Ca<sub>2</sub>MoO<sub>5</sub> (space group C2) by HSE06 hybrid DFT => calculated band gap 4.41 eV
LaY<sub>3</sub>Hf<sub>2</sub>Ta<sub>2</sub>N<sub>10</sub> (space group P1) by r2SCAN meta-GGA => volume 13.2 Å³/atom